Simulation summary

Crystal, System, Functional, Remark, Charge-state transition level (0/2−) under the CBM [eV], Charge-state transition level (0/−) under the CBM [eV], Charge-state transition level (−/2−) under the CBM [eV]
an interstitial O2 molecule in amorphous InGaZnO4 (cooled at 3 K/ps), "at a site beside a void where it rests at charge 0 as a triplet O2 molecule, with O bonded to In at 2.58 Å, and O bonded to no metal", HISS, "a learned potential made the glass; not checked against measurements, and a related check on crystals missed; one site in one model", 1.36, 1.49, 1.22